| formula | space group | theory | result |
|---|---|---|---|
| LaPd2Al5 | No. 71 | DFT (r2SCAN) | La-site Vzz 12.8 ×10²¹ V/m²; EFG asymmetry parameter η at the La site 0.11; magnitude of CQ(La) 63.7 MHz; frequency of the uppermost La NQR line 13.6 MHz; Pd-site Vzz 1.88 ×10²¹ V/m²; EFG asymmetry parameter η at the Pd site 0.22 |
| Na2NiV2O4F6·2H2O | P21/c | r²SCAN+U | energy above the ground-state hull 0.0 meV atom⁻¹; volumetric mass density 3.20 g/cm³ |
| Sc4Pd2Zn | No. 166 | DFT (r2SCAN) | mean Bader atomic volume of scandium 12.7 Å^3; mean Bader atomic volume of palladium 33.6 Å^3; mean Bader atomic volume of zinc 21.1 Å^3 |
| Ni3V2S8 | No. 55 | DFT (r2SCAN) | mean Bader atomic volume of nickel 10.7 Å^3; mean Bader atomic volume of vanadium 8.4 Å^3; mean Bader atomic volume of sulfur 22.1 Å^3 |
| Sc3Ag2Sn4 | No. 12 | DFT (r2SCAN) | unscreened Drude ħω_p 3.34 eV; minimum Drude plasma frequency over polarization directions 1.95 eV; lowest bulk plasmon energy 13.54 eV; solar-weighted absorptance of an optically thick sample 43 %; luminous transmittance T_lum for a 10 nm thin film 22 %; width of the photon-energy range with hyperbolic dispersion 0.00 eV |
| UReB4 | Pbam | DFT (r2SCAN) | maximum spin moment within an atomic sphere 1.37 μ_B; stabilization energy of the best altermagnetic state over the best competing magnetic state -38 meV per magnetic atom |
| Bi12ZnO20 | No. 197 | DFT (r2SCAN) | DOS(EF) 0.52 per eV per atom |
| LaNiCuZn | R3m | DFT (r2SCAN) | Zn-site Vzz 8.90 ×10²¹ V/m²; EFG asymmetry parameter η at the Zn site 0.00; magnitude of CQ(Zn) 26.3 MHz; frequency of the uppermost Zn NQR line 7.88 MHz |
| LaScNi2As2 | No. 164 | hybrid DFT (HSE06) | theoretical Eg 0.0 eV |
| Y3Ge7 | Cmmm | DFT (r2SCAN) | bulk modulus 79 GPa |
| Ca2LaNbO6 | No. 7 | DFT (r2SCAN) | NN Nb–O separation 1.98 Å; NN Ca–O separation 2.27 Å; NN La–O separation 2.36 Å |
| inverse Heusler Fe2CoGa | - | DFT (r2SCAN) | number of electrons in occupied 3d states per Fe atom 6.8; centre of gravity of the occupied Fe 3d states with respect to the Fermi energy -2.62 eV; number of electrons in occupied 3d states per Co atom 7.9; centre of gravity of the occupied Co 3d states with respect to the Fermi energy -2.30 eV; number of electrons in occupied 4s states per Ga atom 1.3; centre of gravity of the occupied Ga 4s states with respect to the Fermi energy -7.78 eV |
| ν-DyBO3 | P-1 | DFT (r2SCAN) | energy separation ΔE to the next valence band 0.17 eV |
| K4Au8Ga | No. 12 | DFT (r2SCAN) | mean Bader atomic volume of potassium 20.9 Å^3; mean Bader atomic volume of gold 28.3 Å^3; mean Bader atomic volume of gallium 17.1 Å^3 |
| Gd3ONTe2 | No. 62 | DFT (r2SCAN) | atomic volume 24 Å³ per atom |
| Ba2Au3Zn | Fmmm | DFT (r2SCAN) | Zn-site Vzz 7.95 ×10²¹ V/m²; EFG asymmetry parameter η at the Zn site 0.07; magnitude of CQ(Zn) 23.4 MHz; frequency of the uppermost Zn NQR line 7.03 MHz |